DFT results

compound & space group & system & method & remark & ⁷³Ge principal hyperfine coupling constant of smallest magnitude [MHz] & intermediate-magnitude principal value of the ⁷³Ge hyperfine tensor [MHz] & largest-magnitude principal value of the ⁷³Ge hyperfine tensor [MHz] \\
\hline
diamond-cubic Ge & Fd-3m & Sb on Ge's site next to a vacancy of Ge, at the measured lattice, charge -1, spin 1, about C3v symmetry, nucleus: Ge with 4 Ge at 2.45 to 2.50 Å, 2.5 Å from the atom with the most spin, mean of 6 alike & DFT-HSE06 & the ground state is unsure; probably depends on the cell's size; the isotropic part lacks core polarization & -4.66 & -5.04 & -9.39 \\